Crystal  Space group  System  Method  Remark  Result
Cs2CuMnI5Cl  Fmm2  spins 120° spiral  r2SCAN meta-GGA  -  largest atomic spin magnetic moment 3.935 μB; E − E(FM start) 12.00 meV per Mn atom
Al₃Co₆MoTi₂  P4/mmm  -  DFT-LDA  doubtful: it includes the strain energy of another functional's geometry  formation enthalpy -0.51 eV per atom
beta-oxygen  -  -  r2SCAN+D3(BJ)+SOC  -  net spin moment 1.00 Bohr magnetons per atom
LuCaNaF₆  P3  -  PET-MAD-S 1.6 (machine-learned potential)  -  minimum optical phonon frequency ω_min at the Γ point (imaginary modes negative) 63.47 1/cm
BiFeCu  P4/nmm  -  r2SCAN meta-GGA  -  net spin moment 0.90 Bohr magnetons per atom
KScBi2O6  R3  -  DFT (PBEsol)  -  formation enthalpy -1.82 eV per atom
RhPdBaGe₂  F222  F222 order  MACE-MPA-0 (machine-learned potential)  -  θD from elastic constants 216.9 K
Ni₂IrSi₆  I4/mmm  -  DFT (PBEsol)  -  average volume per atom 13.7 Å³/atom